Formula & Case & Theory & Remark & Result \\
\hline
S diffusion along the Σ5 (001) twist grain boundary in fcc Ir & - & DFT (PBEsol) & the same calculation in r2SCAN missed its lab check & diffusion activation energy along [310], including any defect formation 2.50 eV; diffusion activation energy along [-130], including any defect formation 2.49 eV \\
Si diffusion along the symmetrical [1-10] tilt boundary (Σ = 3, (112) boundary plane) in face-centred cubic Rh & - & r2SCAN meta-GGA & this method missed its lab check & diffusion activation energy along [1-10], including any defect formation 1.78 eV; diffusion activation energy along [11-1], including any defect formation 2.21 eV; activation energy in the easiest direction minus the bulk value -1.08 eV; activation enthalpy of s·δ·D$_{gb}$ relative to volume diffusion, lowest-energy direction -1.49 eV \\
interfacial diffusion of Ta at the Mo(110)/TiN(111) coincidence interface with Ti-terminated TiN & 14:13 heterointerface supercell, azimuthal angle 0.8°, misfit strain of 0.2% and -2.7% accommodated in TiN & RPBE & the same calculation in r2SCAN missed its lab check; an idealized interface & diffusion activation energy along [-111], including any defect formation 4.06 eV; diffusion activation energy along [1-12], including any defect formation 4.06 eV; activation energy in the easiest direction minus the bulk value 0.03 eV; activation enthalpy of s·δ·D$_{gb}$ relative to volume diffusion, lowest-energy direction 0.12 eV \\
volume diffusion of O in BCC W & - & DFT (PBEsol) & the same calculation in r2SCAN missed its lab check & activation enthalpy of diffusion, including any defect formation enthalpy 0.20 eV \\
O diffusion in bulk bcc Mo & - & RPBE & the same calculation in r2SCAN missed its lab check; the path in the bulk is nearly flat, and its top is unsure & activation enthalpy of diffusion, including any defect formation enthalpy 0.10 eV \\